substitutional Mg impurity at a lattice site 1.4 Å beneath the (100) surface of Mo by rev-vdW-DF2 => Δz of Mg from the topmost clean-surface atoms (positive outward) -1.15 Å, displacement Δr of Mg from its nominal lattice site 0.29 Å, Mg–Mo nearest-neighbour distance 2.92 Å, QTAIM charge of Mg 1.40 e, largest host-lattice atomic displacement u_max 0.67 Å
amorphous In-Ga-Zn oxide (In:Ga:Zn = 3:1:2), Zn atom (bonded to 5 O at 2.01 to 2.31 Å), defect-free, quenched sample 2 by r2SCAN with semicore states (remark: such values missed their lab check; a learned potential made the glass) => C_Q(⁶⁷Zn) 22.8 MHz
H2S adsorbed on bare tetragonal SrTiO3(001), SrO-ended, coverage 0.83 per nm², intact by r2SCAN+rVV10 (remark: not checked against measurements; the real surface's reconstruction is left out; at best metastable, as a reacted form is lower in r2SCAN+rVV10) => E_slab+ads − E_slab − E_ads,free -0.47 eV
ruthenium (0001) surface, bare before adsorption, with 4.0 × 10¹⁴ Cl atoms/cm² adsorbed, 0.76 nm² cell by r2SCAN+rVV10 => mean Bader atomic charge qB of added fcc-site Cl bonded to 3 neighboring Ru -0.49 e, mean chlorine–ruthenium bond length for added chlorine bound to 3 ruthenium atoms in a face-centered cubic hollow site 2.482 Å
ZrB2 (P6/mmm), slip by 1/3[11-20] on (0001), between atomic planes 1.78 Å apart by RPBE on r2SCAN geometries (remark: not checked against measurements) => unstable stacking fault energy γ_usf with in-plane relaxation also allowed 2821 mJ/m²
a-InGaZnO (In:Ga:Zn = 10:1:1), In atom (bonded to 6 O at 2.09 to 2.47 Å), defect-free, quenched sample 2 by r2SCAN with semicore states (remark: such values missed their lab check, which had only other elements; a learned potential made the glass) => C_Q(¹¹⁵In) -188 MHz
gas-phase dissociative electron attachment e⁻ + CrO2H(OiPr) → CrO2(OiPr) + H⁻ by ωB97M-V//ωB97X-D3(BJ) (remark: not checked against measurements; the double hybrid and the other functionals disagree) => reaction threshold energy from thermochemistry at 0 K 1.42 eV
aqueous cleavage of the Si-Si bond of SiH-Si across the dimer of a nine-atom cage cut from Si(100) and capped with H (a cluster model of silicon) by water, 3 further explicit waters, in pure water, direct path with no adduct by ωB97M-V/C-PCM//B3LYP-D4 (remark: this method missed its lab check) => complexation free energy at 25 °C (reactant complex minus separated reactants) 30.8 kJ mol⁻¹, first-step activation free energy measured from the separated reactants (Si–O formation with Si–Si scission and H transfer, 25 °C) 106.7 kJ mol⁻¹, ΔG of the intermediate vs. separated reactants (bond broken, new group bound to the center, 25 °C) 101.6 kJ mol⁻¹, TS2 free energy vs. free reactants (2 H transfers, 25 °C) 104.2 kJ mol⁻¹, product-complex free energy at 25 °C, referenced to the free reactants -32.0 kJ mol⁻¹
two-atom system of uncharged O and Pt in free space, lowest electronic state found, relative to the separate atoms by scalar-relativistic CCSD(T) (remark: not checked against measurements; lacks spin-orbit coupling, which matters here) => pair potential V(r) at r = 0.8 Å 159.3 eV, pair potential V(r) at r = 0.9 Å 92.00 eV, pair potential V(r) at r = 1 Å 52.70 eV, pair potential V(r) at r = 1.1 Å 28.82 eV, pair potential V(r) at r = 1.2 Å 14.16 eV, pair potential V(r) at r = 1.3 Å 5.360 eV
perovskite superlattice with SrTiO3 and SrHfO3 layered parallel to the (111) plane, 3 and 1 cation planes in turn, stress-free, space group P-1, pseudocubic axes a ≤ b ≤ c by r2SCAN+rVV10 (remark: not checked against measurements) => unit-cell edge length a 3.930 Å, b-axis length 3.933 Å, cell parameter along the c axis 3.967 Å, Vf.u. 61.32 Å3, mean angle subtended at a shared anion by adjacent octahedral cations 168.9 °, maximum lattice angle deviation from 90° 0.2 °
HCOOH adsorbed on Rh(111) precovered with 1.9 (Cp) per nm², 1.57 nm² cell by r2SCAN+rVV10//rev-vdW-DF2 (remark: the same calculation in rev-vdW-DF2 missed its lab check on clean surfaces; an adsorbed state may be short-lived; the slab's lower magnetic state isn't used) => chemisorption or physisorption energy (negative if bound) -0.84 eV
single Sn-for-Rh substitution 0.2 Å under the mixed Al–Rh termination of RhAl(110), Sn relaxes off the site by rev-vdW-DF2 => Δz of Sn from the topmost clean-surface atoms (positive outward) 0.86 Å, displacement Δr of Sn from its nominal lattice site 1.05 Å, Sn–Al nearest-neighbour distance 2.85 Å, Sn–Rh nearest-neighbour distance 2.99 Å, QTAIM charge of Sn -0.27 e, largest host-lattice atomic displacement u_max 0.18 Å
the second intermediate in the aqueous cleavage of the Al-O bond of Al(OH)2(H2O)-OSi(OH)3 (a cluster model of a silicate of Al) by HO2⁻ (keeping its O-O bond), 3 further explicit waters, etchant at 1 mol/L, a path on which the metal first binds the new group; at this point: with the bond whole and a new group other than water on the metal by ωB97M-V/SMD//B3LYP-D4 => Al-O Wiberg bond order (bond to the leaving group) 0.28, IAO partial charge of the central Al 1.46 e, net atomic charge of the leaving O from IAO population analysis -0.86 e
Si DB backed by three O atoms near the Si0.5Ge0.5(001)/SiO2 interface, Si0.5Ge0.5 strained to Si, 3.6 Å into the amorphous SiO2 from interface 2, total charge 0, reaction: Si• + H2 → Si-H + H by r2SCAN + transition-state theory with a kT/h prefactor (remark: one path at one site in one model; the same calculation in HSE06 missed its lab check) => common logarithm of the forward rate coefficient in s⁻¹, with zero-point correction, at 125 °C 8.6, common logarithm of the forward rate coefficient in s⁻¹, with zero-point correction, at 400 °C 10.6
gas-phase reaction B(NMe2)(OH)2 → B(OH)2 + NMe2 by ωB97M-V//PBE0-D3(BJ) (remark: not checked against measurements) => DH_298 (bond dissociation enthalpy) 491.0 kJ mol⁻¹, ΔG (298 K, 1 bar) 437 kJ mol⁻¹, ΔG (500 K, 1 bar) 400 kJ mol⁻¹, ΔG (700 K, 1 bar) 363 kJ mol⁻¹
hydroxylated m-ZrO2(-111) slab carrying 4.5 bridging OH per nm², tricarbonyl(trimethylenemethane)ruthenium adsorbed, 1.33 nm² cell by r2SCAN+rVV10 (remark: not checked against measurements) => molecular ΔE_ads (negative for binding) -0.78 eV